First-principles data

When wurtzite-type GaN with zinc substituted on 25% and tin on 25% of the cation sites (stress-free, one quasi-random Ga24Zn12Sn12N48 cell) is calculated with r2SCAN+rVV10 (remark: not checked against measurements; the gap is narrow, which makes responses unsure), the longitudinal acoustic velocity along c (open circuit) is 7.18 km s⁻¹.
When wurtzite-type ZnS with magnesium substituted on 4.17% of the cation sites (stress-free, one quasi-random Zn46Mg2S48 cell) is calculated with HSE (remark: not checked against measurements), the longitudinal acoustic velocity along c (open circuit) is 5.96 km s⁻¹.
When wurtzite Zn0.67Mg0.33O doped with Na on 8.33% of cation sites and charge-compensated by vacancies on 4.17% of the O sites (stress-free, one quasi-random Zn28Mg16Na4O46 cell) is calculated with HSE (remark: not checked against measurements), the longitudinal acoustic velocity along c (open circuit) is 6.49 km s⁻¹.
We ran r²SCAN on wurtzite GaN with Ca on 4.17% of the cation sites and Sn on 4.17% of the cation sites (stress-free, one quasi-random Ga44Ca2Sn2N48 cell) (remark: not checked against measurements) and found that its longitudinal acoustic velocity along c (open circuit) is 7.79 km s⁻¹.
We ran HSE on w-AlN with 2.08% As on the anion sublattice (stress-free, Al48N47As cell) and found that its longitudinal acoustic velocity along c (open circuit) is 10.93 km s⁻¹.
When wurtzite GaN with Ca on 8.33% of the cation sites and Nb on 4.17% of the cation sites (stress-free, one quasi-random Ga42Ca4Nb2N48 cell) is calculated with r2SCAN+rVV10 (remark: not checked against measurements), the longitudinal acoustic velocity along c (open circuit) is 7.47 km s⁻¹.
We ran GGA-PBEsol on wurtzite-type ZnO with calcium substituted on 25% of the cation sites ((0001) film at +2% biaxial strain, one quasi-random Zn36Ca12O48 cell) (remark: not checked against measurements) and found that its longitudinal acoustic velocity along c (open circuit) is 5.69 km s⁻¹.
We ran r2SCAN+rVV10 on wurtzite-type Zn0.67Mg0.33O with beryllium substituted on 4.17% of the cation sites (stress-free, one quasi-random Zn30Mg16Be2O48 cell) (remark: not checked against measurements) and found that its longitudinal acoustic velocity along c (open circuit) is 6.97 km s⁻¹.